DFT results

- rhombohedral Pb3Nb4O13 (R3m): r²SCAN theoretical band gap 3.20 eV [experiment: Pb3Nb4O13 (phase not stated): band gap 2.95 eV]
- monoclinic Ag2PbHgTeSe3 (Cm): HSE theoretical band gap 0.00 eV
- Cs2SiSe4 (C2/m): HSE theoretical band gap 2.89 eV
- SrO3 (Aea2): DD-r2SCANH with spin-orbit coupling theoretical band gap 6.66 eV
- monoclinic MgSb2Se4 (C2/m): HSE theoretical band gap 1.55 eV
- cubic MnAl12 (Im-3): r²SCAN theoretical band gap 0.00 eV
- tetragonal HfMo2Al4 (I4/mmm): r²SCAN theoretical band gap 0.00 eV
- β-Al2TiO5 (Cmcm): HSE theoretical band gap 4.84 eV